First-principles data

With r²SCAN+U, we obtain for Y3Ga3Cr2O12 [Ia-3d] a mean on site force constant (Y) of 212 N/m, a mean on site force constant (Ga) of 379 N/m, a mean on site force constant (Cr) of 365 N/m and a mean on site force constant (O) of 227 N/m.
Calculations on BeP2O6 [No. 14] with DFT-r2SCAN yield a mean on site force constant (Be) of 250 N/m, a mean on site force constant (P) of 1076 N/m and a mean on site force constant (O) of 430 N/m.
With DFT-r2SCAN, we obtain for LaIn(AsO4)2 [I-4] a mean on site force constant (La) of 237 N/m, a mean on site force constant (In) of 131 N/m, a mean on site force constant (As) of 719 N/m and a mean on site force constant (O) of 247 N/m.
Calculations on Ag3NbTe2Se2 [No. 35] with r²SCAN+rVV10 yield a mean on site force constant (Ag) of 75 N/m, a mean on site force constant (Nb) of 265 N/m, a mean on site force constant (Te) of 124 N/m and a mean on site force constant (Se) of 136 N/m.
Calculations on Mg2FeRuO6 [No. 146] with r²SCAN+U yield a mean on site force constant (Mg) of 171 N/m, a mean on site force constant (Fe) of 235 N/m, a mean on site force constant (Ru) of 561 N/m and a mean on site force constant (O) of 214 N/m.
With r²SCAN+U, we obtain for FeV2O6 [No. 12] a mean on site force constant (Fe) of 136 N/m, a mean on site force constant (V) of 622 N/m and a mean on site force constant (O) of 245 N/m.
With r²SCAN+rVV10, we obtain for Mg2Sn2AsP3 [No. 5] a mean on site force constant (Mg) of 101 N/m, a mean on site force constant (Sn) of 183 N/m, a mean on site force constant (As) of 148 N/m and a mean on site force constant (P) of 155 N/m.
Calculations on Sr7Y6SF30 [No. 148] with DFT-r2SCAN yield a mean on site force constant (Sr) of 117 N/m, a mean on site force constant (Y) of 245 N/m, a mean on site force constant (S) of 128 N/m and a mean on site force constant (F) of 96 N/m.
Calculations on CsGa3(SeO3)2F6 [No. 186] with DFT-r2SCAN yield a mean on site force constant (Cs) of 25 N/m, a mean on site force constant (Ga) of 324 N/m, a mean on site force constant (Se) of 580 N/m, a mean on site force constant (O) of 260 N/m and a mean on site force constant (F) of 129 N/m.
With DFT-r2SCAN, we obtain for SrB6 [No. 221] a mean on site force constant (Sr) of 81 N/m and a mean on site force constant (B) of 357 N/m.
With DFT-r2SCAN, we obtain for Cu2SnF8 [C2/m] a mean on site force constant (Cu) of 219 N/m, a mean on site force constant (Sn) of 540 N/m and a mean on site force constant (F) of 133 N/m.
With DFT-r2SCAN, we obtain for Y3ScO6 [No. 36] a mean on site force constant (Y) of 238 N/m, a mean on site force constant (Sc) of 308 N/m and a mean on site force constant (O) of 171 N/m.
Calculations on SrAl2Sb2 [No. 166] with r²SCAN+rVV10 yield a mean on site force constant (Sr) of 62 N/m, a mean on site force constant (Al) of 114 N/m and a mean on site force constant (Sb) of 112 N/m.
With DFT-r2SCAN, we obtain for Sr3B2N4 [Pm-3m] a mean on site force constant (Sr) of 97 N/m, a mean on site force constant (B) of 581 N/m and a mean on site force constant (N) of 339 N/m.
Calculations on Sr2MnN3 [No. 2] with DFT-r2SCAN yield a mean on site force constant (Sr) of 103 N/m, a mean on site force constant (Mn) of 528 N/m and a mean on site force constant (N) of 207 N/m.
Calculations on MgAl2TeSe3 [No. 1] with r²SCAN+rVV10 yield a mean on site force constant (Mg) of 90 N/m, a mean on site force constant (Al) of 166 N/m, a mean on site force constant (Te) of 121 N/m and a mean on site force constant (Se) of 128 N/m.